Computed values

compound, space group, case, theory, "band gap of the bands used, in HSE06 with spin-orbit coupling [eV]"
B1 indium mononitride, -, -, r²SCAN's bands fitted to HSE06's (with spin-orbit coupling), 0.96
Co3IrGe3Sb6Te3, R-3, "temperature: 300, bands: hse06, carriers: electrons, doping: 19", r²SCAN's bands fitted to HSE06's (with spin-orbit coupling), 0.81
Ca7Si2Bi2, #166, "temperature: 900, bands: hse06, carriers: holes, doping: 19", r²SCAN's bands fitted to HSE06's (with spin-orbit coupling), 0.76
Sr3BiN, #194, "temperature: 600, bands: hse06, carriers: holes, doping: 19", r²SCAN's bands fitted to HSE06's (with spin-orbit coupling), 0.76
Cu2AuVSe4, #111, "temperature: 600, bands: hse06, carriers: holes, doping: 19", r²SCAN's bands fitted to HSE06's (with spin-orbit coupling), 1.35
PtI2 (platinous iodide), #148, -, r²SCAN's bands fitted to HSE06's (with spin-orbit coupling), 1.87
Ba3MgTe2S3, P63/m, "temperature: 600, bands: hse06, carriers: electrons, doping: 19", r²SCAN's bands fitted to HSE06's (with spin-orbit coupling), 0.70
ZnAs, Pbca, "temperature: 900, bands: hse06, carriers: holes, doping: 19", r²SCAN's bands fitted to HSE06's (with spin-orbit coupling), 0.90
Ca4SbBr5, #12, -, r²SCAN's bands fitted to HSE06's (with spin-orbit coupling), 1.97
CsGe7P15, R3m, "temperature: 900, bands: hse06, carriers: electrons, doping: 19", r²SCAN's bands fitted to HSE06's (with spin-orbit coupling), 1.38
TlBiTe2 (thallium bismuth ditelluride), #160, "temperature: 300, bands: hse06, carriers: holes, doping: 19", r²SCAN's bands fitted to HSE06's (with spin-orbit coupling), 0.06
KHf2SbS6, C2/m, "temperature: 600, bands: hse06, carriers: electrons, doping: 21", r²SCAN's bands fitted to HSE06's (with spin-orbit coupling), 2.36
CsNbW2Se6, #189, "temperature: 600, bands: hse06, carriers: electrons, doping: 19", r²SCAN's bands fitted to HSE06's (with spin-orbit coupling), 1.34
TlCuHfS3, #62, -, r²SCAN's bands fitted to HSE06's (with spin-orbit coupling), 1.60
CuAu3Ga2Al2Te8, #81, "temperature: 600, bands: hse06, carriers: holes, doping: 19", r²SCAN's bands fitted to HSE06's (with spin-orbit coupling), 0.82
PbSn2GeTe4, #8, "temperature: 600, bands: hse06, carriers: holes, doping: 19", r²SCAN's bands fitted to HSE06's (with spin-orbit coupling), 0.41
Cd2NiO4, P4122, "temperature: 600, bands: hse06, carriers: holes, doping: 19", r²SCAN's bands fitted to HSE06's (with spin-orbit coupling), 2.08
Sn3As4, #215, "temperature: 900, bands: hse06, carriers: holes, doping: 19", r²SCAN's bands fitted to HSE06's (with spin-orbit coupling), 1.09
SnGeTe2, R3m, "temperature: 900, bands: hse06, carriers: electrons, doping: 19", r²SCAN's bands fitted to HSE06's (with spin-orbit coupling), 0.40
Mg3CdSb8, C222, "temperature: 900, bands: hse06, carriers: electrons, doping: 19", r²SCAN's bands fitted to HSE06's (with spin-orbit coupling), 1.22
AgScSe2, #166, "temperature: 300, bands: hse06, carriers: holes, doping: 19", r²SCAN's bands fitted to HSE06's (with spin-orbit coupling), 1.80
orthorhombic antiperovskite Ba3SiO, -, "temperature: 600, bands: hse06, carriers: electrons, doping: 19", r²SCAN's bands fitted to HSE06's (with spin-orbit coupling), 0.60
2H-SiC, P63mc, "temperature: 300, bands: hse06, carriers: holes, doping: 19", r²SCAN's bands fitted to HSE06's (with spin-orbit coupling), 3.16
NaAgSbAs, Pna21, "temperature: 900, bands: hse06, carriers: electrons, doping: 19", r²SCAN's bands fitted to HSE06's (with spin-orbit coupling), 0.71